- As dangling bond (backed by one As, one Ga and one In) with added H near the interface of Al2O3 on As-terminated In0.5Ga0.5As(001), 0.9 Å deep in In₀.₅Ga₀.₅As, interface 1, top As-terminated In₀.₅Ga₀.₅As(001)/Al₂O₃ interface: TASK (remark: one site in one model; one charge is only metastable; a lower structure may be missing; includes a wider rearrangement of the stack; the defect moves or rebonds away from this site; the same calculation in HSE06 missed its lab check) -1/-2 trap level above the In₀.₅Ga₀.₅As valence band edge -0.15 eV